Calculated properties

We ran HSE06 on Ga substituting for B (next to 2 P and 2 Sb) in B4P2AsSb (Pmm2) (1 in 16) and found that its calculated widest gap near the Fermi level is 0.860 eV and its calculated gap between filled and empty levels is 0.860 eV.
We ran r2SCAN on a (11-20)-oriented film of W2Al (parent-cubic {110} orientation, thickness of about 13 Å, with replacement of the outermost aluminum by copper) and found that its calculated band gap is 0.00 eV.
When a two-dimensional crystal of trigonal RhPCl2 (P3m1, No. 156) (thickness 1 layer) is calculated with vdW-DF2, the cleavage energy is 0.27 J/m².
We ran r2SCAN+rVV10 on the (110) surface plane of tetragonal TiV2Cr (P4/mmm, No. 123) (t_film = 8.3 Å) and found that its surface energy is 2.59 J/m².
When the (110) surface of YZrZn2 (Fm-3m) (7.2 Å film) is calculated with r2SCAN, the work function is 3.75 eV.
When cubic TiNiSb (F-43m, No. 216) is calculated with r2SCAN+SOC, the density of states within about 0.4 eV of the Fermi level is 1.140 states/eV per atom.
When the (110) surface plane of tetragonal Ni3Fe (P4/mmm, No. 123) (t_film = 7.0 Å) is calculated with HSE12s, the density of states within about 0.2 eV of the Fermi level is 0.272 states/eV per atom, the spin polarisation near the Fermi level is -7.80 % and the largest spin moment on one atom is 3.494 μB.
We ran r2SCAN on a neutral Po vacancy in Ba2PoMnO6 (Fm-3m) (40-atom cell) (remark: not the ground state; doubtful: the moment doesn't fit the electron count, so bands are partly filled on this k-mesh) and found that its net spin moment of the cell is 9.828 μB and its largest spin moment on one atom is 2.807 μB.
We ran PET-OMAD-S (machine-learned potential) on orthorhombic Sr2Ag (Pnma, No. 62) and found that its bulk modulus is 19 GPa.
We ran r2SCAN on S_Cl in a sheet of tungsten dioxydichloride (25% S substitution) (remark: doubtful) and found that its electron affinity is 6.66 eV.
When Br_Cl (next to 1 Na and 1 Sc) in rhombohedral NaScIn2Cl6 (R3, No. 146) (1-in-18 replacement) is calculated with HSE06, the calculated widest gap near the Fermi level is 4.122 eV and the calculated gap between filled and empty levels is 4.122 eV.
When tetragonal RbKMg2Bi2 (P4mm, No. 99) is calculated with HSE06, the calculated band gap is 0.92 eV.
When monoclinic V2RuIrRh8 (C2/m, No. 12) is calculated with MACE-MPA-0 (machine-learned potential), the energy of formation is -0.25 eV per atom.
When trigonal In2Al2NP3 (P3m1, No. 156) is calculated with CHGNet 0.3.0 (machine-learned potential), the volume is 20.7 Å³ per atom.
We ran HSE06 on the (110) surface of LaY5Al4 (P4/mmm) (10.0 Å film) and found that its work function is 3.26 eV.
We ran HSE06 on hexagonal Cs6AgAuO2 (P-6m2, No. 187) and found that its energy of formation is -0.65 eV per atom.
We ran r2SCAN on the (001) surface plane of orthorhombic Pd8AuIn2 (Immm, No. 71) (t_film = 6.0 Å) and found that its surface energy is 1.53 J/m².
When tetragonal Ti4Ru5Ga (P4/mmm, No. 123) is calculated with PET-OMat-S (machine-learned potential), the shear modulus (Hill average) is 102.3 GPa, the Young's modulus (Hill average) is 262.7 GPa, the elastic constant C11 is 378.5 GPa, the elastic constant C12 is 117.9 GPa, the elastic constant C13 is 114.3 GPa and the elastic constant C33 is 374.6 GPa.
We ran HSE06 on tetragonal Li2HgSnTe4 (I-42m, No. 121) and found that its calculated widest gap near the Fermi level is 1.246 eV and its calculated gap between filled and empty levels is 1.246 eV.
When the (11-20) surface plane of rhombohedral MgHg2ZnS4 (R3m, No. 160) (t_film = 8.0 Å) is calculated with HISS, the ionization potential is 6.89 eV.
We ran r2SCAN on neutral N_i in hexagonal Mo2Ir3Rh3 (P-6m2, No. 187) (24-atom simulation cell) and found that its largest shift of a host atom is 0.137 Å.
We ran PET-OMat-S (machine-learned potential) on neutral Sn_Ti in orthorhombic Ba3Ti2SnO9 (Cmm2, No. 35) (30 atoms per supercell, pure elements as reference) and found that its defect formation energy is 4.68 eV.
When Bi_In (4-fold site) in cubic Pt3In7 (Im-3m, No. 229) (1-in-28 replacement) is calculated with r2SCAN, the density of states within about 0.4 eV of the Fermi level is 0.237 states/eV per atom.
We ran MACE-MPA-0 (machine-learned potential) on monoclinic BaInGa2Ge (C2, No. 5) (remark: doubtful: it relaxed to a cell whose proportions differ from the given one's by over 8%) and found that its volume is 25.6 Å³ per atom.
When a (110)-oriented film of Pd4AuCu (approximately 12 Å thick, with Cd on the outermost Au sites) is calculated with PBEsol, the density of states within about 0.2 eV of the Fermi level is 1.270 states/eV per atom.
We ran r2SCAN on the (100) surface plane of tetragonal CaIrFeGe2 (I-4m2, No. 119) (t_film = 6.1 Å) and found that its net moment is 0.50 μB per atom.
We ran HSE06 on a (001) film of MnBiSe2Br (about 13 Å thick, with In for the outermost Bi) and found that its density of states within about 0.2 eV of the Fermi level is 0.132 states/eV per atom, its spin polarisation near the Fermi level is 96.54 % and its largest spin moment on one atom is 4.424 μB.
We ran TASK on the (100) surface of LaCoBN (P4/nmm) (9.2 Å film) and found that its work function is 2.38 eV.
We ran LDA on the (100) surface of Sc2Cu2Zn3 (C2/m) (8.3 Å film) and found that its calculated band gap is 0.00 eV.
When In_Sn (next to 6 S) in trigonal Hf2Sn2S7Se (P3m1, No. 156) (1-in-6 replacement) is calculated with r2SCAN+D3(BJ), the lattice constant a is 3.658 Å, the lattice constant c is 23.87 Å, the mean distance from the doped site to its 6 nearest neighbours is 2.614 Å and the change in volume per atom is -0.295 %.
We ran HSE06 on W_Hf in orthorhombic hafnium pentatelluride (Cmcm, No. 63) (1-in-6 replacement) (remark: doubtful: the moment doesn't fit the electron count, so bands are partly filled on this k-mesh) and found that its calculated gap between filled and empty levels is 0.000 eV, its net spin moment of the cell is 1.25 μB and its largest spin moment on one atom is 0.870 μB.
When a neutral Au-on-Ir antisite in Ir2AuZn3 (Cmmm) (24-atom cell) is calculated with HSE06, the density of states within about 0.4 eV of the Fermi level is 0.180 states/eV per atom.